- Ti-doped polar orthorhombic ZrO$_{2}$ (Pca2₁) with Ti on 25% of cation sites, all stresses relaxed to zero, one SQS model Zr$_{24}$Ti$_{8}$O$_{64}$, homogeneous (not domain-wall) switching with polar and spacer layers swapped: r²SCAN (remark: the same calculation in r2SCAN+rVV10 missed its lab check; real films switch at far lower fields) intrinsic coercive field from the path's steepest slope (forward) 1.4 MV/cm, intrinsic coercive field from the path's steepest slope (backward) 5.8 MV/cm
- substitutional F at the O site in a-InGaZnO with In:Ga:Zn = 1:1:4, Fermi level at the CB minimum, reservoirs ½F$_{2}$ and ½O$_{2}$: HISS (remark: a learned potential made the glass; not checked against measurements; some of its traps are shallow in r2SCAN, and may ionise in a larger cell) standard deviation over sites of the formation energy (charge -1) 0.46 eV